With r2SCAN, we obtain for Pb substituting for Ga in TiNbMoGa (space group P4mm) (1 in 8) a D(E) averaged from about 0.4 eV below to about 0.4 eV above EF of 0.484 states/eV per atom.
With PBEsol, we obtain for the neutral Vac_U defect in UWB4 (space group Cmmm) (24-atom host supercell) a D(E) averaged from about 0.4 eV below to about 0.4 eV above EF of 0.706 states/eV per atom, a DOS spin polarization near EF of 15.20 % and a largest local spin magnetic moment μ_spin of 0.718 μ_B.
Calculations on HfZr2Ti2N5 (space group Immm) with r²SCAN+rVV10 yield a D(E) averaged from about 0.4 eV below to about 0.4 eV above EF of 0.397 states/eV per atom.
Calculations on Sc3Rh (space group Pnma) with r²SCAN+SOC yield a D(E) averaged from about 0.4 eV below to about 0.4 eV above EF of 0.936 states/eV per atom.
Calculations on Sn substituting for Bi in Pt2BiSe3 (space group R-3m) (1 in 4) with rev-vdW-DF2 yield a D(E) averaged from about 0.4 eV below to about 0.4 eV above EF of 0.421 states/eV per atom.
With HSE12, we obtain for SrLa3Ti4O12 (space group Pmm2) a D(E) averaged from about 0.4 eV below to about 0.4 eV above EF of 0.264 states/eV per atom.
With r2SCAN, we obtain for the P_As defect in BaPt2As2 (space group I4/mmm) (sublattice concentration 1/10) a D(E) averaged from about 0.4 eV below to about 0.4 eV above EF of 0.430 states/eV per atom.
Calculations on the Zr_La defect in La6RhCo2 (space group P-31m) (sublattice concentration 1/18) with r2SCAN yield a D(E) averaged from about 0.4 eV below to about 0.4 eV above EF of 0.933 states/eV per atom.
With rMS-RPBEl, we obtain for the In_V defect in Fr2VBr6 (space group Fm-3m) (sublattice concentration 1/4) (remark: doubtful: the cells may be in different spin or electronic states, so their differences needn't come from the stated change) a D(E) averaged from about 0.4 eV below to about 0.4 eV above EF of 0.511 states/eV per atom and a DOS spin polarization near EF of 30.47 %.
Calculations on Sc6SnSe5 (space group C2/m) with PBEsol yield a D(E) averaged from about 0.4 eV below to about 0.4 eV above EF of 0.528 states/eV per atom.
Calculations on the neutral Vac_N defect (next to 3 Mo, 1 Ta and 2 W) in TaWMo2N4 (space group C2) (24-atom host supercell) with mBEEF yield a D(E) averaged from about 0.4 eV below to about 0.4 eV above EF of 0.381 states/eV per atom.
With HSE06, we obtain for the neutral Vac_Si defect (site 8 of 15) in ordered Sn0.0625Si0.9375 (space group P3m1) (64-atom host supercell) a D(E) averaged from about 0.4 eV below to about 0.4 eV above EF of 0.062 states/eV per atom.